Relaxed structures from a DFT study of interstitial H near the interface of SiO2 on the polar faces of 4H-SiC

They can include metastable forms and reference structures, such as a clean host or a free molecule. Learned potentials proposed many of the starting structures, and made any amorphous part.

A periodic cell (C91H9O63Si120, charge +1), relaxed in r2SCAN:
283
Lattice="11.0972 0 0 -0.4268 11.089 0 -0.8096 0.6209 25.9901" pbc="T T T"
C 4.07 4.636 0.49
C 4.922 1.615 0.635
C 9.964 3.036 0.647
C 3.161 7.616 0.641
C 1.877 2.371 0.735
C 0.978 5.312 0.723
C 6.173 6.855 0.708
C 10.863 0.083 0.756
C 7.022 3.861 0.773
C 9.188 6.052 0.779
C 0.186 8.279 0.812
C 8.295 9.006 0.78
C 5.301 9.777 0.811
C 2.316 10.56 0.777
C 7.873 0.872 1.118
Si 3.617 2.899 1.22
Si 2.757 5.844 1.18
Si 6.559 2.16 1.345
Si 0.582 3.571 1.323
Si 8.729 4.303 1.347
Si 5.736 5.118 1.294
Si 1.461 0.658 1.39
Si 9.638 1.35 1.392
Si -0.226 6.575 1.437
Si 7.867 7.29 1.371
Si 4.868 8.051 1.352
Si 1.893 8.808 1.357
Si 9.998 9.483 1.414
Si 7.002 10.193 1.406
Si 4.035 11.024 1.373
C 3.61 2.884 3.147
C 2.745 5.827 3.126
C 0.598 3.595 3.214
C 8.733 4.334 3.229
C 5.723 5.094 3.192
C 7.874 7.289 3.248
C 4.87 8.045 3.231
C 1.9 8.793 3.239
C 4.032 11.018 3.247
C 1.463 0.657 3.259
C 9.579 1.371 3.279
C 6.588 2.122 3.252
C -0.233 6.559 3.285
C 10.003 9.508 3.28
C 7.016 10.257 3.294
Si 5.29 3.38 3.841
Si 2.324 4.11 3.805
Si 4.438 6.316 3.836
Si 6.154 0.403 3.896
Si 3.179 1.166 3.859
Si 0.203 1.887 3.894
Si 8.296 2.62 3.879
Si 10.435 4.829 3.878
Si 7.436 5.566 3.856
Si 1.489 7.056 3.855
Si 9.578 7.786 3.905
Si 6.577 8.508 3.884
Si 3.6 9.286 3.88
Si 0.619 10.013 3.896
Si 8.728 10.733 3.912
C 5.305 3.364 5.739
C 2.329 4.108 5.718
C 7.438 5.575 5.743
C 4.446 6.324 5.733
C 1.486 7.059 5.746
C 6.159 0.403 5.773
C 3.176 1.159 5.756
C 0.184 1.885 5.773
C 8.291 2.616 5.759
C 10.434 4.835 5.756
C 9.578 7.794 5.778
C 6.582 8.538 5.765
C 3.602 9.288 5.767
C 0.618 10.016 5.78
C 8.721 10.746 5.785
Si 1.472 0.656 6.403
Si 9.571 1.386 6.392
Si 6.579 2.126 6.385
Si 3.6 2.878 6.387
Si 0.628 3.618 6.376
Si 8.723 4.346 6.375
Si 5.725 5.096 6.367
Si 2.752 5.827 6.385
Si -0.223 6.563 6.377
Si 7.863 7.304 6.381
Si 4.871 8.047 6.392
Si 1.901 8.783 6.4
Si 10.007 9.518 6.411
Si 7.009 10.261 6.41
Si 4.024 11.011 6.405
C 8.724 4.347 8.247
C 5.72 5.1 8.246
C -0.22 6.571 8.248
C 7.856 7.319 8.248
C 1.469 0.664 8.288
C 9.569 1.384 8.258
C 6.575 2.12 8.262
C 3.606 2.878 8.281
C 0.635 3.618 8.252
C 2.751 5.83 8.278
C 4.877 8.052 8.277
C 1.899 8.786 8.284
C 10.002 9.526 8.287
C 7.007 10.269 8.293
C 4.026 11.011 8.292
Si 6.987 3.85 8.847
Si 9.157 6.103 8.839
Si 7.866 0.909 8.925
Si 4.875 1.645 8.946
Si 1.902 2.395 8.926
Si 10.031 3.1 8.856
Si 4.026 4.6 8.925
Si 1.046 5.338 8.917
Si 6.157 6.82 8.903
Si 3.179 7.555 8.928
Si 0.19 8.291 8.911
Si 8.288 9.036 8.918
Si 5.3 9.774 8.935
Si 2.322 10.515 8.923
Si -0.673 11.258 8.915
C 10.042 3.092 10.714
C 6.977 3.843 10.695
C 9.154 6.114 10.684
C 7.868 0.916 10.829
C 1.9 2.408 10.825
C 4.031 4.606 10.827
C 1.045 5.341 10.824
C 6.159 6.823 10.795
C 3.185 7.562 10.828
C 0.184 8.291 10.796
C 8.284 9.04 10.808
C 5.301 9.778 10.835
C 2.319 10.52 10.806
C -0.678 11.27 10.8
C 4.872 1.647 10.869
Si 8.724 4.35 11.115
Si 1.464 0.674 11.41
Si 5.763 5.087 11.405
Si -0.266 6.558 11.413
Si 7.873 7.294 11.407
Si 1.888 8.795 11.428
Si 10.002 9.539 11.408
Si 9.576 1.421 11.459
Si 6.597 2.158 11.463
Si 3.593 2.898 11.505
Si 0.597 3.621 11.461
Si 2.759 5.84 11.471
Si 4.894 8.052 11.479
Si 7.008 10.277 11.461
Si 4.015 10.995 11.491
C 8.73 4.338 12.838
C 1.467 0.682 13.259
C 5.808 5.075 13.283
C -0.295 6.535 13.314
C 7.892 7.269 13.302
C 1.869 8.796 13.296
C 10.004 9.558 13.273
C 9.571 1.451 13.426
C 6.611 2.173 13.392
C 0.558 3.63 13.404
C 2.779 5.859 13.377
C 4.912 8.049 13.416
C 7.007 10.282 13.35
C 4.013 10.981 13.411
C 3.576 2.92 13.457
Si 7.627 5.436 13.816
Si 8.346 2.876 13.894
Si 10.188 4.793 13.865
Si 1.413 7.074 13.912
Si 9.585 7.818 13.873
Si 0.607 10.048 13.879
Si 8.72 10.778 13.945
Si 6.156 0.434 14.001
Si 3.154 1.151 13.959
Si 0.209 1.882 13.977
Si 5.339 3.406 13.974
Si 2.241 4.191 14.048
Si 4.554 6.294 13.952
Si 6.652 8.526 13.983
Si 3.55 9.216 14.035
C 8.713 4.402 15.161
H 1.243 7.157 15.357
O 9.521 7.961 15.503
O 0.654 10.233 15.517
O 6.029 0.491 15.62
O 2.941 1.054 15.589
O 0.395 1.688 15.632
O 5.501 3.599 15.607
O 4.825 6.148 15.58
O 6.973 8.568 15.614
O 3.336 8.942 15.645
O 8.72 10.531 15.578
O 1.995 4.462 15.664
Si 1.499 0.58 16.183
H 8.696 4.443 16.247
Si 8.466 9.022 16.158
Si 5.195 4.884 16.549
H 10.385 1.752 17.14
Si 2.411 5.126 17.094
O 2.467 6.737 17.066
Si 3.035 8.257 17.1
Si 6.223 0.745 17.199
O 7.422 1.817 17.375
O 3.882 4.55 17.424
O 6.284 5.202 17.695
O 8.724 8.984 17.727
O 1.571 0.47 17.774
O 6.136 10.383 17.844
O 4.898 1.357 17.918
O 4.455 8.257 17.856
O 1.928 9.087 17.936
O 9.989 1.536 17.994
O 1.508 4.601 18.326
Si 8.599 2.207 18.414
O 8.766 3.827 18.515
O 8.932 6.537 18.732
Si 5.555 9.106 18.667
Si 1.359 10.324 18.811
Si 8.344 8.03 18.971
O 6.73 8.064 19.059
Si 4.556 2.149 19.3
O 3.013 2.627 19.314
Si 5.897 4.966 19.295
O 5.528 3.407 19.511
Si 8.718 5.12 19.494
O -0.062 10.044 19.517
Si 1.928 3.753 19.653
O 8.167 1.576 19.85
H 4.837 5.859 19.751
O 4.888 9.662 20.008
O 2.41 10.662 19.978
O 0.575 3.068 20.217
O 7.247 5.207 20.165
O 8.969 8.661 20.317
O 4.811 1.137 20.538
O 9.841 4.954 20.643
Si 3.867 10.695 20.691
O 2.492 4.742 20.85
Si 10.059 9.764 20.763
Si 8.767 1.298 21.311
Si -0.442 3.719 21.299
O 9.284 11.076 21.32
O 1.131 6.811 21.743
O 9.637 2.579 21.78
O -0.153 9.148 21.978
Si 1.731 5.356 22.145
O 3.879 10.195 22.206
O 7.511 1.149 22.351
O 0.489 4.344 22.491
Si 0.252 7.778 22.694
H 3.321 10.542 22.905
O 10.004 6.998 23.177
O 2.621 5.585 23.485
Si 6.763 1.377 23.75
O 5.157 1.477 23.811
O 9.113 4.59 23.925
O 1.149 8.053 24.019
O 4.179 3.729 24.228
O 9.744 1.972 24.34
O 5.159 6.04 24.321
O 3.913 8.163 24.299
O 6.549 8.537 24.293
O 0.052 11.241 24.32
O 2.61 1.625 24.364
Si 9.672 6.039 24.415
O 2.472 10.174 24.426
O 8.837 10.267 24.37
O 7.336 2.709 24.529
Si 3.745 5.22 24.587
Si 4.067 2.229 24.738
O 6.54 11.169 24.703
Si 8.86 3.261 24.806
Si 5.328 7.579 24.833
Si 2.446 8.587 24.795
Si 7.374 9.797 24.934
Si 1.521 11.357 24.94
Si 9.687 11.583 24.892
O -0.043 5.831 25.27
O 8.502 6.767 25.308
H 1.001 2.98 25.629
H 6.229 4.46 25.669
H -0.651 8.867 25.706
H 4.525 10.432 25.708

A periodic cell (C91H9O63Si120, charge +1), relaxed in HSE06:
283
Lattice="11.0972 0 0 -0.4268 11.089 0 -0.8096 0.6209 25.9901" pbc="T T T"
C 4.07 4.639 0.501
C 4.925 1.618 0.648
C 9.968 3.04 0.669
C 0.978 5.314 0.732
C 6.173 6.86 0.723
C 3.16 7.619 0.653
C 10.866 0.086 0.777
C 1.88 2.373 0.752
C 7.024 3.867 0.785
C 9.192 6.055 0.783
C 0.188 8.283 0.829
C 8.299 9.008 0.798
C 5.301 9.78 0.823
C 2.319 10.563 0.794
C 7.875 0.877 1.153
Si 3.619 2.904 1.234
Si 2.756 5.846 1.195
Si 0.588 3.576 1.343
Si 5.736 5.123 1.305
Si 1.466 0.661 1.409
Si 9.657 1.358 1.415
Si 6.55 2.176 1.364
Si 8.732 4.309 1.364
Si 7.871 7.29 1.384
Si 4.866 8.053 1.365
Si 1.894 8.812 1.374
Si 10.001 9.485 1.433
Si 6.999 10.181 1.425
Si 4.037 11.027 1.39
Si -0.224 6.577 1.454
C 2.747 5.829 3.135
C 3.613 2.886 3.157
C 0.6 3.596 3.228
C 8.734 4.337 3.241
C 5.725 5.096 3.2
C 4.871 8.047 3.241
C 1.464 0.658 3.273
C 9.579 1.372 3.289
C 6.592 2.121 3.257
C -0.231 6.56 3.298
C 7.876 7.291 3.258
C 1.903 8.795 3.251
C 10.005 9.51 3.293
C 7.018 10.26 3.3
C 4.033 11.021 3.259
Si 2.327 4.111 3.816
Si 4.439 6.318 3.845
Si 6.155 0.404 3.906
Si 3.181 1.168 3.87
Si 0.205 1.888 3.907
Si 8.298 2.623 3.889
Si 5.293 3.381 3.85
Si 10.437 4.831 3.889
Si 7.437 5.568 3.865
Si 1.492 7.058 3.865
Si 9.579 7.787 3.915
Si 6.579 8.51 3.892
Si 3.602 9.288 3.89
Si 0.621 10.015 3.908
Si 8.73 10.733 3.924
C 5.307 3.364 5.741
C 2.332 4.109 5.723
C 7.439 5.576 5.748
C 4.447 6.325 5.737
C 6.161 0.403 5.776
C 3.178 1.16 5.762
C 0.186 1.885 5.779
C 8.292 2.617 5.763
C 10.436 4.836 5.762
C 1.488 7.06 5.751
C 9.579 7.794 5.784
C 6.583 8.539 5.768
C 3.604 9.29 5.773
C 0.619 10.017 5.787
C 8.722 10.747 5.79
Si 1.474 0.658 6.408
Si 9.572 1.386 6.395
Si 6.58 2.126 6.388
Si 3.603 2.88 6.391
Si 0.63 3.618 6.38
Si 8.724 4.346 6.379
Si 5.726 5.097 6.37
Si 2.754 5.827 6.389
Si -0.221 6.564 6.38
Si 7.863 7.305 6.383
Si 4.874 8.048 6.395
Si 1.903 8.784 6.404
Si 10.008 9.519 6.415
Si 7.01 10.261 6.414
Si 4.027 11.013 6.409
C 8.726 4.347 8.247
C 5.721 5.101 8.243
C -0.217 6.571 8.247
C 7.857 7.32 8.246
C 1.471 0.664 8.288
C 9.57 1.383 8.256
C 6.576 2.119 8.26
C 3.608 2.878 8.28
C 0.638 3.619 8.251
C 2.753 5.83 8.278
C 4.879 8.053 8.276
C 1.901 8.786 8.284
C 10.004 9.526 8.287
C 7.008 10.269 8.293
C 4.028 11.012 8.292
Si 6.987 3.849 8.842
Si 9.159 6.105 8.833
Si 7.867 0.909 8.923
Si 4.876 1.644 8.945
Si 1.904 2.395 8.924
Si 10.035 3.098 8.852
Si 4.028 4.6 8.922
Si 1.048 5.337 8.915
Si 6.158 6.82 8.9
Si 3.181 7.554 8.926
Si 0.191 8.291 8.908
Si 8.289 9.036 8.915
Si 5.301 9.774 8.934
Si 2.325 10.515 8.921
Si -0.671 11.258 8.912
C 10.046 3.088 10.704
C 6.977 3.841 10.685
C 9.157 6.115 10.673
C 7.869 0.916 10.823
C 1.902 2.408 10.819
C 4.033 4.604 10.82
C 1.047 5.339 10.817
C 6.16 6.822 10.787
C 3.187 7.56 10.821
C 0.185 8.289 10.789
C 8.284 9.039 10.801
C 5.302 9.777 10.83
C 2.322 10.52 10.801
C -0.677 11.269 10.793
C 4.874 1.645 10.864
Si 8.726 4.348 11.094
Si 1.465 0.673 11.398
Si 5.766 5.085 11.394
Si -0.264 6.556 11.402
Si 7.876 7.292 11.395
Si 1.89 8.793 11.417
Si 10.004 9.537 11.395
Si 9.577 1.42 11.451
Si 6.599 2.157 11.455
Si 3.595 2.897 11.497
Si 0.597 3.619 11.452
Si 2.76 5.838 11.46
Si 4.895 8.05 11.471
Si 7.01 10.276 11.451
Si 4.017 10.994 11.485
C 8.732 4.335 12.814
C 1.467 0.681 13.245
C 5.813 5.074 13.268
C -0.293 6.53 13.299
C 7.894 7.264 13.285
C 1.871 8.793 13.283
C 10.005 9.554 13.257
C 7.007 10.281 13.339
C 9.569 1.448 13.412
C 6.614 2.172 13.379
C 3.577 2.92 13.446
C 0.557 3.628 13.391
C 2.782 5.856 13.362
C 4.914 8.047 13.404
C 4.015 10.979 13.405
Si 10.187 4.789 13.841
Si 7.632 5.431 13.794
Si 3.152 1.149 13.946
Si 8.348 2.877 13.87
Si 4.558 6.29 13.936
Si 1.414 7.07 13.894
Si 9.587 7.814 13.853
Si 0.608 10.046 13.859
Si 8.721 10.772 13.93
Si 6.159 0.435 13.993
Si 0.207 1.879 13.961
Si 5.343 3.407 13.958
Si 2.24 4.19 14.032
Si 6.656 8.522 13.963
Si 3.55 9.212 14.022
C 8.716 4.399 15.13
H 1.247 7.151 15.339
O 9.524 7.952 15.481
O 0.651 10.231 15.493
O 6.039 0.504 15.612
O 2.931 1.052 15.572
O 0.387 1.681 15.614
O 5.505 3.602 15.587
O 1.989 4.466 15.646
O 4.828 6.142 15.561
O 6.978 8.559 15.59
O 3.334 8.934 15.631
O 8.723 10.515 15.559
Si 8.468 9.008 16.134
Si 1.49 0.574 16.158
H 8.702 4.438 16.215
Si 5.192 4.881 16.529
O 2.465 6.736 17.044
H 10.374 1.76 17.139
Si 2.409 5.128 17.072
Si 3.023 8.256 17.084
Si 6.216 0.745 17.193
O 7.42 1.801 17.397
O 3.877 4.548 17.398
O 1.554 0.453 17.748
O 6.27 5.192 17.685
O 8.713 8.96 17.703
O 6.111 10.38 17.835
O 4.893 1.361 17.909
O 4.43 8.269 17.861
O 1.901 9.072 17.911
O 9.986 1.553 17.996
O 1.515 4.613 18.313
Si 8.595 2.209 18.424
O 8.748 3.829 18.511
O 8.918 6.532 18.746
Si 5.541 9.108 18.664
Si 1.344 10.31 18.786
Si 8.33 8.027 18.959
O 6.718 8.069 19.048
Si 4.543 2.147 19.291
O 3.005 2.635 19.304
Si 5.879 4.958 19.282
O 5.513 3.402 19.509
Si 8.697 5.114 19.498
O -0.064 10.038 19.515
Si 1.929 3.769 19.641
H 4.818 5.852 19.735
O 8.183 1.59 19.87
O 2.408 10.647 19.938
O 4.889 9.663 20.012
O 0.575 3.091 20.201
O 7.223 5.202 20.157
O 8.955 8.668 20.297
O 4.785 1.132 20.525
O 9.809 4.932 20.653
Si 3.849 10.689 20.673
O 2.493 4.752 20.84
Si 10.053 9.755 20.755
Si 8.783 1.296 21.325
Si -0.438 3.717 21.295
O 9.279 11.062 21.321
O 9.676 2.557 21.794
O 1.137 6.81 21.754
O -0.168 9.128 21.969
Si 1.74 5.354 22.141
O 3.832 10.191 22.186
O 7.534 1.161 22.378
O 0.497 4.346 22.478
Si 0.255 7.774 22.7
H 3.264 10.531 22.877
O 10.015 6.993 23.199
O 2.629 5.572 23.483
Si 6.777 1.386 23.771
O 5.174 1.491 23.829
O 9.12 4.591 23.953
O 1.155 8.061 24.021
O 4.188 3.734 24.25
O 5.155 6.051 24.337
O 3.912 8.172 24.318
O 6.546 8.55 24.316
O 0.055 11.253 24.344
O 2.621 1.627 24.382
O 9.752 1.979 24.369
Si 9.678 6.04 24.437
O 2.469 10.179 24.439
O 8.837 10.279 24.397
O 7.348 2.707 24.568
Si 3.746 5.224 24.596
O 6.548 11.186 24.738
Si 4.076 2.234 24.752
Si 8.87 3.265 24.832
Si 5.325 7.588 24.849
Si 2.444 8.594 24.807
Si 9.692 11.59 24.915
Si 7.375 9.807 24.955
Si 1.526 11.363 24.958
O -0.045 5.838 25.297
O 8.511 6.764 25.331
H 1.004 2.979 25.647
H 6.231 4.466 25.683
H -0.65 8.873 25.725
H 4.522 10.434 25.721

A periodic cell (C91H9O63Si120, net moment 1 μB), relaxed in HSE06:
283
Lattice="11.0972 0 0 -0.4268 11.089 0 -0.8096 0.6209 25.9901" pbc="T T T"
C 4.067 4.638 0.51
C 4.926 1.621 0.659
C 9.962 3.037 0.664
C 0.981 5.312 0.743
C 6.171 6.856 0.733
C 3.162 7.619 0.661
C 10.867 0.091 0.787
C 1.879 2.373 0.762
C 7.019 3.857 0.792
C 9.19 6.053 0.793
C 0.187 8.281 0.836
C 8.29 9.017 0.791
C 5.308 9.783 0.832
C 2.32 10.563 0.804
C 7.877 0.876 1.029
Si 3.623 2.896 1.241
Si 2.757 5.845 1.203
Si 0.576 3.568 1.341
Si 5.74 5.114 1.311
Si 1.457 0.66 1.415
Si 9.602 1.344 1.411
Si 6.588 2.137 1.369
Si 8.727 4.302 1.361
Si 7.87 7.302 1.382
Si 4.874 8.06 1.371
Si 1.893 8.813 1.378
Si 9.993 9.49 1.428
Si 7.01 10.235 1.429
Si 4.043 11.029 1.391
Si -0.227 6.576 1.458
C 2.747 5.828 3.143
C 3.612 2.886 3.166
C 0.597 3.595 3.232
C 8.732 4.334 3.244
C 5.723 5.095 3.209
C 4.871 8.047 3.249
C 1.464 0.659 3.282
C 9.593 1.377 3.29
C 6.578 2.132 3.262
C -0.232 6.559 3.305
C 7.875 7.292 3.261
C 1.902 8.794 3.257
C 10.002 9.509 3.296
C 7.014 10.245 3.303
C 4.033 11.021 3.265
Si 2.324 4.108 3.815
Si 4.441 6.319 3.845
Si 6.164 0.407 3.898
Si 3.181 1.167 3.87
Si 0.192 1.884 3.909
Si 8.293 2.612 3.881
Si 5.3 3.372 3.856
Si 10.433 4.827 3.887
Si 7.437 5.567 3.861
Si 1.49 7.058 3.865
Si 9.576 7.789 3.913
Si 6.582 8.523 3.896
Si 3.604 9.29 3.889
Si 0.617 10.016 3.905
Si 8.722 10.741 3.914
C 2.329 4.109 5.727
C 4.446 6.325 5.743
C 6.161 0.403 5.779
C 3.178 1.161 5.768
C 0.189 1.886 5.787
C 8.291 2.616 5.765
C 5.303 3.368 5.752
C 10.434 4.835 5.766
C 7.437 5.574 5.752
C 1.486 7.06 5.756
C 9.577 7.794 5.788
C 6.581 8.534 5.777
C 3.604 9.289 5.778
C 0.618 10.018 5.791
C 8.721 10.747 5.791
Si 1.473 0.66 6.406
Si 9.571 1.385 6.39
Si 6.579 2.126 6.383
Si 3.603 2.881 6.39
Si 0.629 3.615 6.378
Si 8.722 4.343 6.374
Si 5.723 5.095 6.369
Si 2.753 5.827 6.386
Si -0.223 6.563 6.376
Si 7.86 7.304 6.382
Si 4.875 8.047 6.394
Si 1.902 8.785 6.401
Si 10.004 9.521 6.41
Si 7.01 10.261 6.408
Si 4.029 11.014 6.405
C 5.721 5.102 8.249
C -0.218 6.571 8.249
C 1.471 0.663 8.293
C 9.569 1.383 8.258
C 6.575 2.119 8.263
C 3.606 2.878 8.286
C 0.637 3.62 8.255
C 8.725 4.347 8.251
C 2.752 5.83 8.281
C 7.857 7.319 8.251
C 4.877 8.052 8.281
C 1.9 8.786 8.287
C 10.003 9.525 8.289
C 7.007 10.269 8.295
C 4.027 11.012 8.295
Si 10.033 3.097 8.849
Si 6.986 3.849 8.84
Si 9.158 6.104 8.831
Si 7.866 0.909 8.919
Si 4.876 1.645 8.942
Si 1.903 2.395 8.922
Si 4.027 4.6 8.92
Si 1.046 5.337 8.913
Si 6.158 6.82 8.898
Si 3.18 7.554 8.924
Si 0.19 8.291 8.905
Si 8.288 9.036 8.912
Si 5.301 9.775 8.931
Si 2.324 10.515 8.919
Si -0.673 11.258 8.908
C 10.045 3.088 10.706
C 6.976 3.841 10.687
C 9.157 6.115 10.676
C 7.868 0.916 10.824
C 1.901 2.408 10.822
C 4.032 4.605 10.823
C 1.046 5.34 10.819
C 6.16 6.822 10.79
C 3.186 7.56 10.824
C 0.185 8.289 10.791
C 8.284 9.04 10.803
C 5.301 9.777 10.832
C 2.321 10.519 10.803
C -0.678 11.269 10.794
C 4.873 1.645 10.866
Si 8.725 4.348 11.092
Si 1.464 0.673 11.396
Si 9.576 1.42 11.447
Si 0.597 3.62 11.449
Si 5.765 5.085 11.392
Si -0.265 6.556 11.4
Si 7.876 7.292 11.393
Si 1.889 8.793 11.415
Si 10.002 9.537 11.393
Si 7.009 10.277 11.449
Si 6.598 2.157 11.452
Si 3.594 2.897 11.495
Si 2.76 5.838 11.459
Si 4.894 8.051 11.468
Si 4.017 10.994 11.483
C 8.732 4.335 12.813
C 1.466 0.68 13.245
C 5.812 5.074 13.269
C -0.294 6.531 13.3
C 7.893 7.264 13.286
C 1.87 8.793 13.283
C 10.004 9.554 13.257
C 7.006 10.281 13.339
C 9.569 1.449 13.413
C 6.614 2.173 13.38
C 3.576 2.92 13.448
C 0.556 3.629 13.392
C 2.781 5.857 13.364
C 4.913 8.047 13.405
C 4.014 10.98 13.405
Si 10.187 4.79 13.84
Si 7.632 5.431 13.792
Si 3.151 1.149 13.945
Si 8.348 2.878 13.869
Si 4.558 6.291 13.934
Si 1.414 7.071 13.893
Si 9.586 7.814 13.852
Si 0.607 10.046 13.857
Si 8.72 10.773 13.928
Si 6.158 0.436 13.991
Si 0.207 1.88 13.957
Si 5.342 3.407 13.957
Si 2.24 4.19 14.032
Si 6.655 8.523 13.962
Si 3.55 9.213 14.02
C 8.716 4.399 15.129
H 1.246 7.151 15.339
O 9.523 7.953 15.482
O 0.648 10.231 15.492
O 6.037 0.502 15.612
O 2.93 1.051 15.572
O 0.39 1.683 15.611
O 5.505 3.603 15.588
O 1.99 4.467 15.647
O 4.829 6.144 15.561
O 6.976 8.56 15.59
O 3.334 8.938 15.631
O 8.722 10.516 15.558
Si 8.466 9.009 16.133
Si 1.488 0.574 16.157
H 8.702 4.439 16.214
Si 5.193 4.882 16.528
O 2.47 6.738 17.042
H 10.38 1.784 17.096
Si 2.411 5.13 17.072
Si 3.024 8.26 17.083
Si 6.219 0.75 17.191
O 7.424 1.808 17.382
O 3.878 4.55 17.398
O 1.552 0.451 17.746
O 6.271 5.194 17.684
O 8.711 8.962 17.702
O 6.115 10.386 17.837
O 4.898 1.367 17.909
O 4.431 8.278 17.86
O 1.899 9.071 17.908
O 9.998 1.575 17.956
O 1.518 4.62 18.314
Si 8.606 2.217 18.404
O 8.75 3.838 18.499
O 8.916 6.536 18.742
Si 5.54 9.116 18.667
Si 1.341 10.309 18.785
Si 8.329 8.031 18.96
O 6.717 8.075 19.047
Si 4.543 2.15 19.292
O 3.007 2.644 19.298
Si 5.883 4.958 19.282
O 5.517 3.402 19.507
Si 8.703 5.116 19.495
O -0.066 10.032 19.513
Si 1.931 3.776 19.645
H 4.823 5.852 19.734
O 8.207 1.585 19.841
O 2.407 10.651 19.93
O 4.885 9.671 20.011
O 0.578 3.094 20.197
O 7.228 5.202 20.153
O 8.955 8.669 20.297
O 4.779 1.134 20.526
O 9.818 4.933 20.643
Si 3.842 10.692 20.679
O 2.497 4.758 20.84
Si 10.054 9.754 20.761
Si 8.778 1.297 21.313
Si -0.436 3.717 21.296
O 9.283 11.065 21.31
O 9.675 2.557 21.78
O 1.136 6.809 21.753
O -0.165 9.122 21.967
Si 1.744 5.358 22.149
O 3.814 10.183 22.183
O 7.507 1.168 22.319
O 0.504 4.343 22.473
Si 0.261 7.773 22.712
H 3.275 10.519 22.901
O 10.024 6.99 23.208
O 2.629 5.578 23.487
Si 6.771 1.38 23.737
O 5.166 1.506 23.818
O 9.153 4.584 23.947
O 1.171 8.065 24.018
O 4.164 3.732 24.251
O 5.146 6.045 24.343
O 3.922 8.178 24.324
O 6.57 8.506 24.323
O 2.623 1.623 24.388
O 9.754 1.969 24.367
Si 9.69 6.032 24.449
O 2.472 10.181 24.444
O 8.846 10.274 24.409
O 0.058 11.25 24.352
O 7.357 2.725 24.463
Si 3.74 5.221 24.613
O 6.515 11.117 24.6
Si 4.079 2.232 24.767
Si 8.863 3.256 24.823
Si 2.455 8.597 24.819
Si 5.33 7.579 24.863
Si 7.372 9.797 24.945
Si 9.694 11.587 24.933
Si 1.527 11.365 24.971
O -0.028 5.848 25.303
O 8.519 6.748 25.337
H 1.005 2.973 25.657
H 6.234 4.455 25.689
H -0.65 8.871 25.733
H 4.532 10.443 25.729
